DFT results

We ran r2SCAN+rVV10 on amorphous 53.8Ta2O5–26.2HfO2–20TiO2 (mol%) (remark: a learned potential made the glass) and found that its volumetric mass density is 7.383 g/cm^3, its Young modulus is 97.6 GPa, its ⟨CN_cation⟩ is 5.69, its mean bond length is 1.981 Å and its E_form is -3.15 eV/atom.
When amorphous Si0.48Al0.37Zr0.15O1.044N0.514 is calculated with r2SCAN+rVV10 (remark: a learned potential made the glass), the volumetric mass density is 3.318 g/cm^3, the Young modulus is 143 GPa, the ⟨CN_cation⟩ is 4.42, the mean bond length is 1.834 Å and the E_form is -2.45 eV/atom.
When amorphous Sb40Se54S6 is calculated with r2SCAN+rVV10 (remark: a learned potential made the glass), the volumetric mass density is 5.100 g/cm^3, the Young modulus is 19.9 GPa, the average atomic coordination is 2.61, the mean bond length is 2.633 Å and the E_form is -0.196 eV/atom.
We ran r2SCAN+rVV10 on amorphous 24.3In2O3–18.6Al2O3–34.3MgO–22.9ZnO (mol%) (remark: a learned potential made the glass) and found that its volumetric mass density is 4.965 g/cm^3, its Young modulus is 120 GPa, its ⟨CN_cation⟩ is 4.88, its mean bond length is 2.017 Å and its E_form is -2.37 eV/atom.
When Co35Fe32Ta20Hf13 glass is calculated with r2SCAN meta-GGA (remark: a learned potential made the glass), the volumetric mass density is 11.74 g/cm^3, the average atomic coordination is 12.6, the mean bond length is 2.709 Å and the E_form is 0.0156 eV/atom.
When amorphous Hf0.54Y0.46O1.354N0.277 is calculated with r2SCAN+rVV10 (remark: a learned potential made the glass), the volumetric mass density is 7.526 g/cm^3, the Young modulus is 124 GPa, the ⟨CN_cation⟩ is 6.11, the mean bond length is 2.203 Å and the E_form is -3.41 eV/atom.
When amorphous Ti85Bi15 oxide is calculated with r2SCAN+rVV10 (remark: a learned potential made the glass), the volumetric mass density is 4.857 g/cm^3, the Young modulus is 110 GPa, the ⟨CN_cation⟩ is 5.75, the mean bond length is 2.013 Å and the E_form is -3.06 eV/atom.
We ran r2SCAN+rVV10 on amorphous Ga16Te84 (remark: a learned potential made the glass) and found that its volumetric mass density is 5.544 g/cm^3, its Young modulus is 20.2 GPa, its average atomic coordination is 2.61, its mean bond length is 2.749 Å and its E_form is -0.0429 eV/atom.
We ran r2SCAN+rVV10 on amorphous Hf0.87Si0.13O1.797N0.135 (remark: a learned potential made the glass) and found that its volumetric mass density is 8.725 g/cm^3, its Young modulus is 149 GPa, its ⟨CN_cation⟩ is 6.06, its mean bond length is 2.069 Å and its E_form is -3.47 eV/atom.
When amorphous 47.4Nb2O5–28.1La2O3–24.6SiO2 (mol%) is calculated with r2SCAN+rVV10 (remark: a learned potential made the glass), the volumetric mass density is 4.952 g/cm^3, the Young modulus is 69.4 GPa, the ⟨CN_cation⟩ is 5.98, the mean bond length is 2.159 Å and the E_form is -3.19 eV/atom.
We ran r2SCAN+rVV10 on amorphous Ti60Si33Te7 oxide (remark: a learned potential made the glass) and found that its volumetric mass density is 3.390 g/cm^3, its Young modulus is 76.6 GPa, its ⟨CN_cation⟩ is 4.67, its mean bond length is 1.814 Å and its E_form is -3.01 eV/atom.
We ran r2SCAN+rVV10 on amorphous 69.5Ta2O5–30.5HfO2 (mol%) (remark: a learned potential made the glass) and found that its volumetric mass density is 7.831 g/cm^3, its Young modulus is 101 GPa, its ⟨CN_cation⟩ is 5.76, its mean bond length is 1.987 Å and its E_form is -3.13 eV/atom.
When amorphous Si76Ca24 oxynitride with 18% N is calculated with r2SCAN+rVV10 (remark: a learned potential made the glass), the volumetric mass density is 2.698 g/cm^3, the Young modulus is 84.5 GPa, the ⟨CN_cation⟩ is 4.49, the mean bond length is 1.901 Å and the E_form is -2.70 eV/atom.
When amorphous Hf60La40 oxide is calculated with r2SCAN+rVV10 (remark: a learned potential made the glass), the volumetric mass density is 7.990 g/cm^3, the Young modulus is 113 GPa, the ⟨CN_cation⟩ is 6.55, the mean bond length is 2.269 Å and the E_form is -3.76 eV/atom.
We ran r2SCAN meta-GGA on amorphous Fe58B34Si8 (remark: a learned potential made the glass) and found that its volumetric mass density is 6.713 g/cm^3, its average atomic coordination is 11.5, its mean bond length is 2.369 Å and its E_form is -0.0440 eV/atom.
When amorphous 57SnO2–35ZnO–8WO3 (mol%) is calculated with r2SCAN+rVV10 (remark: a learned potential made the glass), the volumetric mass density is 6.409 g/cm^3, the Young modulus is 112 GPa, the ⟨CN_cation⟩ is 5.32, the mean bond length is 2.028 Å and the E_form is -1.76 eV/atom.